Computed values

compound; case; functional; remark; result
amorphous 1:1:2 indium-gallium-zinc oxide; O atom (neighbours Zn at 1.97 Å (which has 4 O), Zn at 2.03 Å (4 O), In at 2.08 Å (5 O), In at 2.15 Å (5 O)), pristine, quenched model 8, 1 eV broadening, energies calibrated against the measured ZnO peak; r²SCAN with half a core hole; "such values missed their lab check; a learned potential made the glass"; "O K-edge onset energy (σ = 0.25 Mb) 531.47 eV; intensity-weighted mean energy of the O K-edge absorption (528–548 eV) 538.79 eV; energy position of peak 1 of 3 in the O K-edge X-ray absorption near-edge structure 535.1 eV; energy of the 2nd of 3 peaks in the O K-edge XANES 538.5 eV; E_peak (O K-edge absorption, peak 3 of 3) 542.6 eV"
H-terminated 4H-SiC(0001) (one H per top Si) with 9.2 H per nm² replaced by I; reaction H(surface) + 1/2 I2(g) → I(surface) + 1/2 H2(g), 0.98 nm² slab cell; r²SCAN+rVV10; "this method missed its lab check on metals; a rebuilt layer, which a real surface needn't reach; on the hexagonally stacked one of this polytype's two terraces"; mean differential reaction energy over the range from zero to this coverage 0.15 eV